formula, space group, case, functional, result
monoclinic potassium lead iodide K2Pb3I8, C2/m, Tl_Pb, "the study of a defect (r2SCAN+rVV10, against HSE06's band edges, with one trapped carrier's self-interaction removed)", "defect formation energy E_f (EF at midgap, most favorable chemical potentials) 0.75 eV"
orthorhombic AgPtSbS2, Cmc2_1, V_S, "the study of a defect (r2SCAN, against HSE06's band edges)", "defect formation energy E_f (EF at midgap, most favorable chemical potentials) 1.12 eV"
Sr4Bi2O, I4mm, interstitial N, "the study of a defect (r2SCAN+rVV10, against HSE06's band edges)", "defect formation energy E_f (EF at midgap, most favorable chemical potentials) 2.10 eV; ΔEf of the interstitial (EF at mid-gap, μ of the pure element) 1.07 eV"
rhombohedral indium molybdenum oxide In6MoO12, R-3, Cu_i, "the study of a defect (r2SCAN, against HSE06's band edges, with one trapped carrier's self-interaction removed)", "defect formation energy E_f (EF at midgap, most favorable chemical potentials) 0.46 eV; ΔEf of the interstitial (EF at mid-gap, μ of the pure element) 0.46 eV"
cubic scandium gallium oxide Sc3Ga5O12, Ia-3d, As_i, "the study of a defect (r2SCAN, against HSE06's band edges)", "defect formation energy E_f (EF at midgap, most favorable chemical potentials) 5.07 eV; ΔEf of the interstitial (EF at mid-gap, μ of the pure element) 5.07 eV"
tetragonal ZnBeSi2N4, I-4, Ni_i, "the study of a defect (r2SCAN, against HSE06's band edges)", "defect formation energy E_f (EF at midgap, most favorable chemical potentials) 4.31 eV; ΔEf of the interstitial (EF at mid-gap, μ of the pure element) 3.99 eV"
tetragonal SiS2, I-42d, N_Si, "the study of a defect (r2SCAN, against HSE06's band edges)", "defect formation energy E_f (EF at midgap, most favorable chemical potentials) 5.04 eV"
Si, -, Ga_Si, "the study of a defect (r2SCAN, against HSE06's band edges)", "defect formation energy E_f (EF at midgap, most favorable chemical potentials) 0.57 eV"
orthorhombic K4BaTa6Si4O26, Amm2, Al_Si, "the study of a defect (r2SCAN, against HSE06's band edges, with one trapped carrier's self-interaction removed)", "defect formation energy E_f (EF at midgap, most favorable chemical potentials) 0.32 eV"
monoclinic strontium aluminum oxide SrAl2O4, P2_1, Mg_i, "the study of a defect (r2SCAN, against HSE06's band edges)", "defect formation energy E_f (EF at midgap, most favorable chemical potentials) -1.27 eV; ΔEf of the interstitial (EF at mid-gap, μ of the pure element) -1.64 eV"
cubic magnesium cadmium sulfide MgCd3S4, P-43m, As_S, "the study of a defect (r2SCAN+rVV10, against HSE06's band edges)", "defect formation energy E_f (EF at midgap, most favorable chemical potentials) 1.50 eV"
monoclinic Cu2In2Te3S, C2, C_i, "the study of a defect (r2SCAN+rVV10, against HSE06's band edges)", "defect formation energy E_f (EF at midgap, most favorable chemical potentials) 4.14 eV; ΔEf of the interstitial (EF at mid-gap, μ of the pure element) 4.14 eV"
rhombohedral indium gallium oxide In3GaO6, R-3, Li_i, "the study of a defect (r2SCAN, against HSE06's band edges)", "defect formation energy E_f (EF at midgap, most favorable chemical potentials) 0.14 eV; ΔEf of the interstitial (EF at mid-gap, μ of the pure element) -2.30 eV"
orthorhombic KAlO2, -, Zn_Al, "the study of a defect (r2SCAN, against HSE06's band edges, with one trapped carrier's self-interaction removed)", "defect formation energy E_f (EF at midgap, most favorable chemical potentials) 0.29 eV"
tetragonal copper beryllium gallium sulfide CuBe2GaS4, I-42m, Ni_Ga, "the study of a defect (r2SCAN, against HSE06's band edges)", "defect formation energy E_f (EF at midgap, most favorable chemical potentials) -0.20 eV"
orthorhombic mercury zinc telluride HgZn3Te4, Pmn2_1, Bi_Te, "the study of a defect (r2SCAN+rVV10, against HSE06's band edges)", "defect formation energy E_f (EF at midgap, most favorable chemical potentials) 1.44 eV; mid-gap defect formation energy minimised over sites and allowed chemical potentials 1.44 eV"